First-principles data

PET-OMAD-S (machine-learned potential) gives orthorhombic Zr5Tl (space group Cmmm, #65) a volume of 21.9 Å^3/atom.

DFT (r2SCAN) predicts that antiperovskite Sr3SnO (space group Pm-3m, #221) (-2% biaxial strain in the (001) plane) has a strain energy of 7.929 meV per atom and an average in-plane stress (σ_xx + σ_yy)/2 (tensile > 0) of -2.368 GPa.